DFT results

Compound & Symmetry & Method & Average DOS within approximately ±0.2 eV of the Fermi level [states/eV per atom] & Mean Fermi velocity ⟨v$_{F}$⟩ [10⁵ m/s] \\
\hline
RhCu$_{3}$ & I4/mmm, tetragonal & DFT-HSE06 & 0.244 & 3.153 \\